{"formula": "molecular O2 trapped interstitially in an amorphous In/Ga/Zn oxide, In:Ga:Zn = 2:1:1", "case": "charge -2, as a peroxide ion, with O bonded to Zn at 2.04 Å, Zn at 2.26 Å, In at 2.48 Å, and O bonded to Ga at 2.08 Å, In at 2.29 Å", "xc": "r2SCAN", "remark": "a learned potential made the glass", "O–O bond length [Å]": 1.486, "highest local vibrational mode frequency of the defect (harmonic, frozen host) [cm⁻¹]": 861, "Bader charge averaged over those O atoms [e]": -0.72}
{"formula": "O2 as a molecular interstitial in an amorphous InGaZnO4 matrix", "case": "charge -2, as a peroxide ion, with O bonded to In at 2.18 Å, and O bonded to Zn at 2.00 Å, Zn at 2.05 Å, Ga at 2.17 Å", "xc": "r2SCAN", "remark": "a learned potential made the glass", "O–O bond length [Å]": 1.509, "highest local vibrational mode frequency of the defect (harmonic, frozen host) [cm⁻¹]": 825, "Bader charge averaged over those O atoms [e]": -0.73}
{"formula": "an interstitial O2 molecule in amorphous In-Zn oxide (In:Zn = 1:2)", "case": "charge -1, as a superoxide ion, with O bonded to Zn at 2.11 Å, Zn at 2.16 Å, and O bonded to In at 2.28 Å", "xc": "r2SCAN", "remark": "a learned potential made the glass", "O–O bond length [Å]": 1.328, "highest local vibrational mode frequency of the defect (harmonic, frozen host) [cm⁻¹]": 1150, "Bader charge averaged over those O atoms [e]": -0.42}
{"formula": "molecular O2 trapped interstitially in an amorphous In/Ga/Zn oxide, In:Ga:Zn = 3:2:1", "case": "charge -1, as a superoxide ion, with O bonded to In at 2.35 Å, and O bonded to In at 2.42 Å", "xc": "r2SCAN", "remark": "a learned potential made the glass", "O–O bond length [Å]": 1.322, "highest local vibrational mode frequency of the defect (harmonic, frozen host) [cm⁻¹]": 1191, "Bader charge averaged over those O atoms [e]": -0.41}
{"formula": "molecular O2 trapped interstitially in an amorphous In/Ga/Zn oxide, In:Ga:Zn = 3:1:2", "case": "charge -1, as a superoxide ion, with O bonded to Zn at 2.23 Å, In at 2.46 Å, and O bonded to Ga at 2.08 Å", "xc": "r2SCAN", "remark": "a learned potential made the glass", "O–O bond length [Å]": 1.331, "highest local vibrational mode frequency of the defect (harmonic, frozen host) [cm⁻¹]": 1131, "Bader charge averaged over those O atoms [e]": -0.42}
{"formula": "O at an interstitial site in amorphous In-Ga-Zn oxide (In:Ga:Zn = 2:3:1 at. ratio)", "case": "charge 0, as a peroxide ion, with O bonded to Ga at 1.97 Å, In at 2.33 Å, In at 2.58 Å, and O bonded to In at 2.29 Å, In at 2.43 Å", "xc": "r2SCAN", "remark": "a learned potential made the glass", "O–O bond length [Å]": 1.500, "highest local vibrational mode frequency of the defect (harmonic, frozen host) [cm⁻¹]": 837, "Bader charge averaged over those O atoms [e]": -0.72}